{"compound": "melt-quenched amorphous InGaZnO4 (quench rate 270 K/ps)", "system": "Ga atom (bonded to 4 O at 1.82 to 1.89 Å) (the 3rd highest in coupling of 3 such), defect-free quenched configuration #6", "method": "LAK on r2SCAN geometries", "remark": "such values missed their lab check; a learned potential made the glass", "C_Q (e²qQ/h) of ⁷¹Ga [MHz]": 10.8}
{"compound": "amorphous In-Ga oxide (In:Ga = 1:2)", "system": "Ga atom (bonded to 5 O; 2.61 Å from the defect) at an O vacancy (charge +2; the missing O was bonded to 1 In and 2 Ga; nearest metals Ga at 2.1 Å, In at 2.1 Å, Ga at 2.2 Å, Ga at 2.6 Å and Ga at 3.4 Å)", "method": "r²SCAN", "remark": "such values missed their lab check; a learned potential made the glass; includes a lasting rearrangement of the glass; the sign means little, as η is near 1", "C_Q (e²qQ/h) of ⁷¹Ga [MHz]": -6.2, "EFG asymmetry parameter η": 0.92}
{"compound": "non-crystalline In–Ga–Zn oxide with [In]:[Ga]:[Zn] = 2:2:1", "system": "Ga atom (bonded to 4 O at 1.83 to 1.93 Å), defect-free quenched configuration #2", "method": "HSE06 on r2SCAN geometries", "remark": "such values missed their lab check; a learned potential made the glass", "C_Q (e²qQ/h) of ⁷¹Ga [MHz]": 17.8}
{"compound": "amorphous Ga-Zn oxide (Ga:Zn = 1:1)", "system": "Ga atom (bonded to 5 O; 3.79 Å from the defect) at an O vacancy holding one H (charge -1; as H on metal; the missing O was bonded to 2 Ga and 2 Zn; nearest metals Ga at 1.3 Å, Zn at 1.8 Å, Zn at 2.1 Å, Zn at 3.2 Å and Zn at 3.4 Å)", "method": "LAK on r2SCAN geometries", "remark": "such values missed their lab check; a learned potential made the glass; metals trap two of the electrons, and in HSE06 such forms are almost never as stable as charge +1", "C_Q (e²qQ/h) of ⁷¹Ga [MHz]": 21.2}
{"compound": "non-crystalline In–Ga–Zn oxide with [In]:[Ga]:[Zn] = 1:3:2", "system": "Ga atom (bonded to 5 O at 1.89 to 2.06 Å), defect-free quenched configuration #1", "method": "r2SCAN with semicore states", "remark": "such values missed their lab check; a learned potential made the glass", "C_Q (e²qQ/h) of ⁷¹Ga [MHz]": 16.8}
{"compound": "amorphous Ga2O3", "system": "Ga atom (bonded to 5 O; 3.53 Å from the defect) at interstitial H (charge -1; as H on metal; nearest metals Ga at 1.7 Å, Ga at 1.8 Å, Ga at 2.6 Å, Ga at 3.2 Å and Ga at 3.4 Å)", "method": "LAK on r2SCAN geometries", "remark": "such values missed their lab check; a learned potential made the glass; usually not the lowest form at this charge", "C_Q (e²qQ/h) of ⁷¹Ga [MHz]": 9.5}
{"compound": "non-crystalline In–Ga–Zn oxide with [In]:[Ga]:[Zn] = 3:1:2", "system": "Ga atom (bonded to 4 O; 1.94 Å from the defect) at an O vacancy (charge +2; the missing O was bonded to 1 In, 1 Ga and 2 Zn; nearest metals Ga at 1.9 Å, In at 2.4 Å, Zn at 2.4 Å, Zn at 2.9 Å and Zn at 3.0 Å)", "method": "HSE06 on r2SCAN geometries", "remark": "such values missed their lab check; a learned potential made the glass; includes a lasting rearrangement of the glass", "C_Q (e²qQ/h) of ⁷¹Ga [MHz]": 27.5}